First-principles data

| crystal | symmetry | case | method | result |
|---|---|---|---|---|
| orthorhombic NiY₂P | Amm2 | (010)-oriented surface, 11.6 Å film | r2SCAN | work function 3.60 eV |
| monoclinic SnPb₃Se₂Te₂ | Cm | (010)-oriented surface, 4.4 Å film | PBEsol | ionization potential 4.60 eV |
| orthorhombic Co₁₂Mo₂WNb | Imm2 | Mo_{Co}× (site 1 of 6), 32-atom cell, from the pure elements | PBEsol | formation energy 1.38 eV |
| monoclinic AlInS₃ | C2/m | - | optPBE-vdW | hole mass (harmonic mean over directions) 2.422 m_e |